formula & symmetry & system & method & remark & result \\
\hline
HfPdGa & P-62c & (0001) surface, ending in half a plane of Pd over 3 Ga and, on the other side, ending in half a plane of Pd over Hf3Pd & r2SCAN meta-GGA & - & average surface energy 2.07 J/m2; half the trace of the mean surface stress tensor (tensile positive) 1.0 N/m \\
Cs3HgBr5 & Pnma & (010) surface, ending in Cs over Br & r²SCAN+rVV10 & - & mean in-plane tensile surface stress -0.1 N/m \\
FeGe$_{2}$(110) slab & Fm-3m & FeGe$_{2}$-terminated, with FeGe$_{2}$ beneath & r2SCAN meta-GGA & - & surface energy per unit area 0.80 J/m2 \\
La4GeSb2Se & P2/m & (001) surface, ending in half a plane of GeSe over 2 La & r²SCAN+rVV10 & - & outward relaxation of surface Ge atoms relative to the slab center -0.33 angstrom; outward relaxation of surface Se atoms relative to the slab center -0.22 angstrom \\
BaMg2Ag4 & I4/mmm & (100) surface, ending in 2 Ag over BaMg2 & r2SCAN meta-GGA & - & E$_{vac}$ − E$_{F}$ 3.80 eV \\
MgP2O6 & C2/c & neutral Mg vacancy, site 4c at 0.25 0.25 0, Mg-rich & r2SCAN meta-GGA & - & defect formation energy 11.52 eV \\
SiGe & - & interstitial zirconium (Zr$_{\mathrm{i}}$) diffusion, ordered zinc-blende, singly positive, unpaired electrons: 3 & r2SCAN meta-GGA & If the spin changes on the way, to 1 unpaired electrons, the barrier in r2SCAN could be as low as 1.99 eV; If the spin changes on the way, to 1 unpaired electrons, the barrier in HSE06 could be as low as 2.05 eV & activation energy for 3D migration 2.36 eV \\
Ba$_{6}$ZnAl(101) slab & I4/mmm & Ba-terminated, with Zn beneath and, on the other side, Ba-terminated, with Ba and Al beneath & r2SCAN meta-GGA & - & average surface energy 0.41 J/m2; half the trace of the mean surface stress tensor (tensile positive) 0.4 N/m \\
LiAlTe$_{2}$ & I-42d & lithium vacancy defect, in the growth that favours it most & r²SCAN+rVV10 with HSE06 band edges & further charges may be stable & formation energy ΔE$_{f}$ with the Fermi level at the center of the bandgap -0.06 eV \\
monoclinic ZrO2 & P21/c & Nb on Zr's site next to a vacancy of O & HSE06 hybrid DFT & - & total magnetization for charge state q = +3 0 μB; total magnetization for charge state q = +2 1 μB; total magnetization for charge state q = +1 0 μB; total magnetization for charge state q = 0 1 μB; total magnetization for charge state q = -1 2 μB; total magnetization for charge state q = -2 1 μB \\
low quartz (SiO$_{2}$) & - & carbon dopant on an oxygen site complexed with a fluorine dopant on an oxygen site & PBE0 & the host may rearrange around C_O–F_O(+3); C_O–F_O(+3) may not be converged; C_O–F_O(+1) has rearranged away from the named sites & (3+/+) CTL above the VBM 1.45 eV \\
Ga4TiO8 & C2/m & interstitial Ga & r²SCAN with HSE06 band edges & further charges may be stable & zero-phonon transition energy for hole capture by the q = +1 defect 2.99 eV; relaxation energy E$_{rel}$ (hole capture, initial charge +1) 1.12 eV; average vibrational quantum for hole capture by a center of charge +1 55 meV; HR factor S, lower limit (h⁺ capture, charge state +1) 20.3; classical energy barrier for hole capture by multiphonon emission at charge +1 0.79 eV; E$_{em}$ (radiative h⁺ capture, initial charge +1) 1.87 eV \\
Ca6Sb2AsP & P21/c & interstitial H, in the growth that favours it most & r²SCAN+rVV10 with HSE06 band edges & - & formation energy ΔE$_{f}$ with the Fermi level at the center of the bandgap 1.20 eV \\
Gd2Mo3O12 & C2/c & neutral O vacancy, site 8f at 0.11 0.21 0.41, O-rich & r2SCAN meta-GGA & - & unrelaxed defect formation energy 4.97 eV; ΔM$_{net}$ 0.0 μB \\
Ba1 F4 O1 Ti1 & Pbcm, no. 57 & (010) surface, outermost layer 3 F, subsurface Ba & r2SCAN meta-GGA & - & computed surface gap 3.93 eV \\
AsPO$_{5}$(011) slab & P2$_{1}$2$_{1}$2$_{1}$ & O-terminated, with O, P and 2 O beneath & r2SCAN meta-GGA & - & outward relaxation of surface O atoms relative to the slab center 0.03 angstrom \\